ωB97M-V//r2SCAN+rVV10 gives the etch step (*O)3Si(OH) + HF(g) + NH3(g) → (*O)2SiF(OH) + *OH + NH3(g) (HF breaking the Si-O back bond, with NH3 as the proton's relay) on α-cristobalite SiO2(101) with a single-silanol density of 4.9 × 10^14 cm⁻² (surface area of 1.63 nm² per cell) (remark: r2SCAN+rVV10 missed its lab check on barriers; a barrierless path may exist; a higher saddle may lie on the way; other bonds change too; the saddle covers only a later part of the step) an activation barrier (from the adsorbed state) of 1.02 eV.
r2SCAN+rVV10 predicts that the etch step (*Ge)2(*GeBr)GeBr + MeOH(g) → (*Ge)2(*GeBr)Ge(OCH3) + HBr(g) (MeOH replacing Br) on Br/Ge(100)-(2×1) with Br-Ge-Ge-Br dimers (simulation cell of 1.28 nm²) (remark: this method missed its lab check on barriers; the saddle may be that of another motion) has an activation barrier (from the adsorbed state) of 1.00 eV, a transition-state energy (relative to the separated reactants) of 0.76 eV, a reverse barrier (from the adsorbed products) of 0.38 eV and an overall barrier (largest rise from any state to a later one, desorption included) of 1.00 eV.
HSE06-D3(BJ)//r2SCAN+rVV10 gives the reaction InCH3(g) + H* → InH(CH3)* (insertion in a surface bond) at a surface N atom on H-covered GaN(000-1) surface (θ_H = 0.75 ML, cell area 1.05 nm²) (remark: not checked against measurements) an activation barrier (from the adsorbed state) of 1.68 eV, a transition-state energy (relative to the separated reactants) of 0.31 eV and a reverse barrier of 1.30 eV.
HSE06-D3(BJ)//r2SCAN+rVV10 gives the reaction Si-H* + Ta(NtBu)(NEt2)3 → Si-Ta(NtBu)(NEt2)2* + HNEt2 (ligand exchange on a hydrogen-ended surface) on Si(100)-(2×1), with one H on each dimer atom (1.18 nm² cell) (remark: not checked against measurements; crowded by its periodic images) an activation barrier (from the adsorbed state) of 0.74 eV, a transition-state energy (relative to the separated reactants) of -0.39 eV and a reverse barrier (from the adsorbed products) of 0.40 eV.
RPBE//r2SCAN+rVV10 gives the etch step (*Si)GeCl3 → *SiCl + GeCl2(g) (GeCl2 leaving; once the site has reacted with 2 HCl) on (100)-oriented Si0.5Ge0.5 with a 2×1 surface whose dimer atoms each carry one Cl (initial-state bond distances at the Ge site: 2.15, 2.15 and 2.15 Å to Cl, 2.43 Å to Si, with two of these bonds (2.15, 2.43 Å) breaking, surface cell of 1.22 nm²) (remark: r2SCAN+rVV10 missed its lab check on barriers; includes the strain of a crowded layer; one random arrangement of the alloy) an activation barrier of 0.63 eV.
HSE06-D3(BJ)//r2SCAN+rVV10 gives the reaction O-SnCl3* + H2O → O-SnCl2(OH)* + HCl (co-reactant's ligand exchange; following O-H* + SnCl4 → O-SnCl3* + HCl; the grafted Sn is bonded to one O and one OH of the surface) on hydroxylated rutile-phase SnO2(110) bearing 4.7 terminal and 4.7 bridging OH groups per nm² (A = 1.29 nm² per surface cell) (remark: r2SCAN+rVV10 missed its lab check on barriers; sensitive to the slab's thickness) an activation barrier (from the adsorbed state) of 1.07 eV, a transition-state energy (relative to the separated reactants) of 0.45 eV, a reverse barrier (from the adsorbed products) of 0.22 eV and an overall barrier (largest rise from any state to a later one, desorption included) of 1.23 eV.
r2SCAN+rVV10 gives the reaction SiH3(NiPr2) → SiH3* + NiPr2* (dissociative adsorption) on bare AlN(10-10) (0.93 nm² cell) (remark: this method missed its lab check on barriers; a barrierless path may exist; a lower path may exist) an activation barrier (from the adsorbed state) of 0.54 eV, a transition-state energy (relative to the separated reactants) of -1.09 eV, a reverse barrier of 1.15 eV and an overall barrier (largest rise from any state to a later one) of 0.54 eV.
HSE06-D3(BJ)//r2SCAN+rVV10 gives the etch step (*Br)(*P)InBr2 → the surface without it + InBr3(g) (InBr3 leaving; once the site has reacted with 3 Br2) on bare (110) facet of InP (surface area of 1.47 nm² per cell) (remark: not checked against measurements; it's only for a move to another site; the saddle may be that of another motion) an activation barrier of 0.57 eV, a reverse barrier (from an intermediate) of 1.35 eV and an overall barrier (largest rise from any state to a later one, desorption included) of 2.57 eV.
r2SCAN+rVV10 gives the ligand transfer F* + Al(C2H5)3 → C2H5* + AlF(C2H5)2, which hands C2H5 to a top Zr atom (originally bonded to 5 F and 3 O) on F-terminated m-ZrO2(-111) (18.0 F nm⁻²) (surface area of 1.33 nm² per cell) (remark: this method missed its lab check on barriers; a higher saddle may lie on the way; a lower path may exist; the starting site has a lower form; the surface is metastable, as it has a lower form) an activation barrier (from the adsorbed state) of 0.39 eV, a transition-state energy (relative to the separated reactants) of -0.57 eV and a reverse barrier (from the adsorbed products) of 0.88 eV.
ωB97M-V//r2SCAN+rVV10 gives the reaction N-H* + FeCp2 → N-Fe(C5H5)* + CpH (first ligand exchange) on β-Si3N4 (0001) surface with NH2 and NH densities of 6.0 and 6.0 nm⁻², respectively (A = 1.50 nm² per surface cell) (remark: r2SCAN+rVV10 missed its lab check on barriers; a spin crossing wasn't calculated; its electronic state is in doubt) an activation barrier (from the adsorbed state) of 2.80 eV, a transition-state energy (relative to the separated reactants) of 2.23 eV, a reverse barrier (from the adsorbed products) of 0.94 eV and an overall barrier (largest rise from any state to a later one, desorption included) of 2.80 eV.
r2SCAN+rVV10 gives the reaction O-H* + AlMe3 → O-AlMe2* + CH4 (first ligand exchange) on chlorinated α-Al2O3 (0001) surface with 5.1 terminal Cl and 5.1 bridging OH per nm² (in-plane supercell area of 1.37 nm²) (remark: this method missed its lab check on barriers) an activation barrier (from the adsorbed state) of 1.25 eV, a transition-state energy (relative to the separated reactants) of 0.71 eV, a reverse barrier (from the adsorbed products) of 2.74 eV and an overall barrier (largest rise from any state to a later one, desorption included) of 1.25 eV.
r2SCAN+rVV10 predicts that the reaction AlCH3(g) + NH2* → NH(AlH(CH3))* (insertion in a surface bond) at a surface In atom on otherwise hydrogen-covered InN(0001) surface (H-covered to 0.75 monolayer, next to an H-covered In, 1.30 nm² periodic surface cell) (remark: not checked against measurements; its electronic state is in doubt; the path was followed in a higher electronic state; the surface has already gained unpaired spins; the surface rearranged as it relaxed) has an activation barrier (from the adsorbed state) of 1.48 eV.
r2SCAN on r2SCAN+rVV10 geometries predicts that the reaction Ge-Se + H2O → Ge-OH + H-Se of one molecule with one Ge-Se bond in glassy GeSe2 (for the bond that gave the lowest TS in the search) (remark: barely checked against measurements; a learned potential made the glass; probably about 0.2 eV too low, to judge by coupled cluster on molecules) has an activation barrier (from the molecule's lowest state beside the bond) of 0.67 eV.
rev-vdW-DF2 on r2SCAN+rVV10 geometries predicts that the reaction Mg-O + H2 → Mg-H + H-O of one molecule with one Mg-O bond in glassy MgSiO3 (at one 2.02 Å Mg–O bond chosen for a low-energy product, with the attacked Mg bonded to 5 O and the leaving O bonded to 1 Si and 2 Mg at 91° and 137° to the bond) (remark: barely checked against measurements; a learned potential made the glass; other bonds change too; probably about 0.2 eV too low, to judge by coupled cluster on molecules; the search is unsure in glasses with a metal) has an activation barrier (from the molecule's lowest state beside the bond) of 2.07 eV.
r2SCAN on r2SCAN+rVV10 geometries gives the reaction Zn-O + H2 → Zn-H + H-O of one molecule with one Zn-O bond in amorphous InGaZnO4 (at one 1.99 Å bond picked for a low product, with the attacked Zn bonded to 4 O, and the leaving O to 1 Ga, 1 Zn and 1 In at angles of 100° and 116° to the bond) (remark: barely checked against measurements; a learned potential made the glass; other bonds change too; probably about 0.2 eV too low, to judge by coupled cluster on molecules; the search is unsure in glasses with a metal; reducing the cations instead may be far more favourable) an activation barrier (from the molecule's lowest state beside the bond) of 0.44 eV.
RPBE//r2SCAN+rVV10 predicts that the ligand transfer F* + SiF3Cl → Cl* + SiF4, which hands Cl to a top Li atom (originally bonded to 5 F) on LiF(100) (1.18 nm² cell) (remark: r2SCAN+rVV10 missed its lab check on barriers; a lower path may exist) has an activation barrier (from the adsorbed state) of 0.86 eV, a transition-state energy (relative to the separated reactants) of 1.33 eV, a reverse barrier (from the adsorbed products) of 1.08 eV and an overall barrier (largest rise from any state to a later one, desorption included) of 1.33 eV.
HSE06-D3(BJ)//r2SCAN+rVV10 predicts that the reaction F* + H* → HF(g) (recombinative desorption) at two top atoms that face each other across a trough (Ge-F and Sn-H) on otherwise H-covered Ge(110) (1.36 nm² cell) (remark: r2SCAN+rVV10 missed its lab check on barriers) has an activation barrier of 1.24 eV, a reverse barrier (from the adsorbed products) of 0.09 eV and an overall barrier (largest rise from any state to a later one, desorption included) of 1.69 eV.
rev-vdW-DF2//r2SCAN+rVV10 predicts that the reaction NH3(g) + CH3* → NH2* + CH4(g) (exchange with a surface group; the molecule's H atom bonds to the surface group's C atom, and the rest of the molecule stays on the surface) at a surface Ga atom on otherwise bare GaN(10-10) surface with one Si in the nearest same-type top site not bonded to the site (next to an H-covered N atom, in-plane cell area 1.32 nm²) (remark: not checked against measurements; a barrierless path may exist; its electronic state is in doubt) has an activation barrier (from the adsorbed state) of 1.05 eV, a transition-state energy (relative to the separated reactants) of -0.81 eV and a reverse barrier (from the adsorbed products) of 0.46 eV.
RPBE//r2SCAN+rVV10 predicts that the reaction O-InMe2* + N2O → O-InMe(OMe)* + N2 (oxidant's insertion; following O-H* + InMe3 → O-InMe2* + CH4; the grafted In is bonded to one O and one OH of the surface) on hydroxylated bixbyite In2O3(111), with 3.4 bridging OH per nm² (1.78 nm² cell) (remark: not checked against measurements) has an activation barrier (from the adsorbed state) of 1.82 eV, a transition-state energy (relative to the separated reactants) of 2.06 eV, a reverse barrier (from the adsorbed products) of 4.22 eV and an overall barrier (largest rise from any state to a later one, desorption included) of 2.06 eV.
rev-vdW-DF2//r2SCAN+rVV10 predicts that the reaction Co(CO)3(NO) → Co(CO)2(NO)* + CO (neutral ligand's displacement) on hydroxylated monoclinic HfO2(-111), with 2.3 terminal OH and 2.3 bridging OH per nm² (1.31 nm² cell) (remark: not checked against measurements; a higher saddle may lie on the way; a more strongly bound state lies off this path) has an activation barrier (from the adsorbed state) of 1.00 eV and an overall barrier (largest rise from any state to a later one, desorption included) of 1.07 eV.
r2SCAN+rVV10 gives the etch step CH3F(g) → CH3 (on 1 Ru) + F (on 1 Ru) (CH3F breaking its C-F bond) on bare (110) facet of RuO2 (surface area of 1.18 nm² per cell) (remark: not checked against measurements; r2SCAN+rVV10's magnetism here may be an artefact) an activation barrier (from the adsorbed state) of 1.41 eV, a transition-state energy (relative to the separated reactants) of 0.48 eV and a reverse barrier of 1.45 eV.
rev-vdW-DF2//r2SCAN+rVV10 gives the reaction SiH2(g) + CH3* → CH2(SiH3)* (insertion in a surface bond) at a surface Si atom on 2×1-reconstructed 3C-SiC(001) surface, otherwise fully H-terminated (next to an H-covered Si atom, in-plane cell area 1.52 nm²) (remark: not checked against measurements) an activation barrier (from the adsorbed state) of 0.60 eV and a reverse barrier of 2.75 eV.
HSE06-D3(BJ)//r2SCAN+rVV10 gives the reaction O-H* + La(iPrCp)3 → O-La(iPrCp)2* + iPrCpH (first ligand exchange) on hydroxylated hexagonal La2O3(0001) (10.0 OH nm⁻²) (A = 1.20 nm² per surface cell) (remark: r2SCAN+rVV10 missed its lab check on barriers; a higher saddle may lie on the way; crowded by its periodic images) an activation barrier (from the adsorbed state) of 0.80 eV, a transition-state energy (relative to the separated reactants) of -1.94 eV and a reverse barrier (from the adsorbed products) of 0.30 eV.
r2SCAN on r2SCAN+rVV10 geometries gives the reaction Al-O + H2 → Al-H + H-O of one molecule with one Al-O bond in glassy LaAlO3 (for cleavage of one typical Al–O bond of length 1.81 Å, Al center bound to 5 O, departing O bound to 2 Al and 1 La, angles at O of 114° and 125° to the bond) (remark: barely checked against measurements; a learned potential made the glass; other bonds change too; probably about 0.2 eV too low, to judge by coupled cluster on molecules; the search is unsure in glasses with a metal; includes the molecule's move from another atom, where it may react more easily; the attacked bond doesn't fully break) an activation barrier (from the molecule's lowest state beside the bond) of 1.54 eV.